1. amorphous Rh35Ta65, melt-quenched: r2SCAN on PBEsol geometries (remark: a learned potential made the glass) total DOS per atom at the Fermi energy 0.78 states/(eV atom)
2. a-ZrO2/a-SiO2 stack, O atom (bonded to 1 Si at 1.64 Å and 2 Zr at 2.08 to 2.75 Å; 3.5 Å from the defect's centre; 0.9 Å into the amorphous SiO2 from the interface) at interstitial H (charge +1; 2.0 Å into the amorphous SiO2 from the interface) in a stack: PBEsol ΔSCF on HSE06 geometries (remark: atoms' shifts narrowly missed their lab check; one small model of the interface; includes this model's interface dipole) ΔE_B(O 1s) referenced to the average line position inside the a-ZrO2 layer without the defect 0.88 eV, ΔE_init(O 1s) relative to the mean binding energy inside defect-free a-ZrO2 0.17 eV, final-state term in ΔE_B(O 1s), taking the interior mean of the defect-free amorphous ZrO2 as zero 0.71 eV
3. AlSb (F-43m), W on Al's site, charge +1, 2 unpaired electrons, no free-carrier scattering, 1e20 defects/cm³: PBEsol (partly with r2SCAN force constants) + T-matrix and Boltzmann transport (remark: the same calculation in r2SCAN missed its lab check on dopants that give free carriers; the defect's scattering is probably a little low; leaves out scattering by the defect's spin or reorientation) mean defect-induced phonon scattering rate at 0.5 THz 0.23 ns⁻¹, mean defect-induced phonon scattering rate at 1 THz 8.2 ns⁻¹, mean defect-induced phonon scattering rate at 1.5 THz 87 ns⁻¹, mean defect-induced phonon scattering rate at 2 THz 53 ns⁻¹, mean defect-induced phonon scattering rate at 3 THz 21 ns⁻¹
4. bilayer of SnSSe (Se-Sn-S from the bottom) on SnSSe (S-Sn-Se from the bottom) midway between AbC AbC and AbC BcA stacking, sites lettered from the bottom, anions in capitals: DFT-LDA (remark: not checked against measurements) bilayer energy minus that of the AbC AbC stacking sequence 33.49 meV per unit cell, interlayer distance between facing atomic planes 3.058 angstrom